LDA gives a neutral Cs vacancy in CsCd4As3 (R-3m) (32-atom cell) a mean density of states in a window of roughly ±0.4 eV centred on E_F of 0.262 states/eV per atom.